First-principles data

When a Zn atom (with a share of the trapped electrons; neighbours O at 1.94 and 2.13 Å; H at 1.86 Å; nearest metal Ga at 2.46 Å; 1.75 Å from the defect) at an O vacancy holding one H (charge -1; as H on metal; the missing O was bonded to 1 In, 2 Ga and 1 Zn; nearest metals Zn at 1.8 Å, Ga at 2.2 Å, Ga at 2.4 Å, In at 2.5 Å and Ga at 2.9 Å) in am-InGaZnO₄ is calculated with r2SCAN (remark: such values missed their lab check; a learned potential made the glass; it may ionize in a larger cell; metals trap two of the electrons, and in HSE06 such forms are almost never as stable as charge +1; includes a lasting rearrangement of the glass; the sign means little, as η is near 1), the C_Q(⁶⁷Zn) is -20.4 MHz and the EFG tensor asymmetry is 0.94.